crystal, symmetry, system, functional, remark, result, lab value
CuPt-ordered Ga2AsSb, R3m, "neutral Ga interstitial, 28-atom cell", RPBE, doubtful, density of states within about 0.4 eV of the Fermi level 0.119 states/eV per atom, -
anti-CdI2-type Ta₂C, -, "neutral interstitial carbon, -1.5% biaxial strain in the (0001) plane, 27-atom supercell", DFT-PBE, -, density of states within about 0.4 eV of the Fermi level 0.269 states/eV per atom, -
Sn₂Si₃C₂Ge₃, "P1, no. 1", "indium substituting for tin (site 1 of 2), site fraction 1/6", DFT-PBE, -, density of states within about 0.4 eV of the Fermi level 0.116 states/eV per atom, -
A15 Nb3Al, Pm-3n, -, rev-vdW-DF2, -, density of states within about 0.4 eV of the Fermi level 1.303 states/eV per atom; highest zone-centre vibration of the computed cell 288.8 cm⁻¹, -
Ge₅C, "P1̄, no. 2", "neutral carbon vacancy defect, supercell size: 24 atoms", PBE+rVV10L, -, density of states within about 0.4 eV of the Fermi level 0.198 states/eV per atom, -
TiVO4, P-421m, "Sb substituting for V, 1 in 4", DFT-r2SCAN, -, density of states within about 0.4 eV of the Fermi level 0.200 states/eV per atom; spin polarisation near the Fermi level 99.32 %; net spin moment of the cell 4 μB; largest spin moment on one atom 1.383 μB, -
PdAu, "R3̄m, no. 166", "neutral palladium-on-gold antisite, supercell size: 32 atoms", revTPSS, doubtful, density of states within about 0.4 eV of the Fermi level 0.730 states/eV per atom, -
bcc Fe, Im-3m, -, DFT-PBEsol, -, density of states within about 0.4 eV of the Fermi level 0.941 states/eV per atom; spin polarisation near the Fermi level 34.76 %; shear modulus (Hill average) 102.5 GPa; Young's modulus (Hill average) 266.4 GPa; elastic constant C11 321.7 GPa; largest spin moment on one atom 2.092 μB, "shear modulus 81.6 GPa (293 K, soft), Young's modulus 211 GPa (bcc), C11 241 GPa (α, 298 K), ordered moment 2.2 μB (bcc, for Fe, 0 K, neutron diffraction)"